First-principles data

PBE+D3 run on Ag2InGaSe4 (I-4), (100) surface, 15.0 Å film finished: ionization potential = 5.5 eV